Computed values

A free-standing 2.95 nm thick (001) film of NbAs in I41md (20 atomic layers, unlike faces with the top one Nb-terminated, with 8.3 O atoms/nm² adsorbed in an ordered layer on the top face) was studied in r²SCAN, where its vertical distance of oxygen above the slab's uppermost atom equals 1.01 Å and its shortest O(ads)–Nb interatomic distance equals 2.01 Å.
Within GGA-PBEsol, a free-standing 0.68 nm thick (111) film of Pt in Fm-3m (3 atomic layers, with 7.5 O atoms/nm² adsorbed in an ordered layer on the top face) is found to have a vertical distance of oxygen above the slab's uppermost atom of 1.14 Å and a shortest O(ads)–Pt interatomic distance of 2.01 Å.